| compound | case | functional | remark | Si 2p core-level shift (CLS) referenced to the same atom in the defect-free cell [eV] |
|---|---|---|---|---|
| SiO2/Si(001) (model 3) | Si atom (bonded to 1 H at 1.48 Å, 1 O at 1.75 Å and 2 Si at 2.29 to 2.33 Å; bonded to the added H; 1.8 Å into the Si from the interface) at a regular Si-Si bond with added H (charge +1; 1.1 Å into the Si from the interface) in a stack | HSE06 ΔSCF | atoms' shifts narrowly missed their lab check; one small model of the interface; the named bond stays whole, and another breaks; the frozen core made Si's shifts 12% too large in test molecules | 0.94 |